Simulation summary

* Cr-for-Mo substitution in a freestanding 2H-phase MoS2 monolayer: r2SCAN+rVV10 (remark: a lower bound, as the guest's own compounds aren't counted; not checked against measurements) formation energy in charge state 0, Mo-rich conditions, with Cr in equilibrium with bcc Cr 1.13 eV, formation energy in charge state 0, S-rich conditions, with Cr in equilibrium with bcc Cr -1.64 eV
* Cl on Se's site in free-standing monolayer WSe2 (2H) under 2% biaxial tension: HSE (remark: depends on the cell's size; not checked against measurements) defect formation energy in the neutral charge state, with chemical potentials set by Cl2 gas and solid Se 1.46 eV
* Hf on W's site in free-standing monolayer 2H-WS2: rev-vdW-DF2 (remark: not checked against measurements) E_form (neutral, hcp Hf and bcc W references) -0.35 eV
* an adatom of N on free-standing monolayer 2H-MoTe2: rev-vdW-DF2 (remark: the same atoms are lower as another defect; not checked against measurements) neutral-state formation energy with gaseous N2 as the reference phase 3.75 eV